Task: estimate the PBEsol+D3(BJ) result for Ba4SiGeTe8 (Pm) (remark: doubtful: it includes the strain energy of another functional's geometry).
Answer: energy of mixing from Ba2SiTe4 and Ba2GeTe4 in the P21/m structure 0.792 meV/atom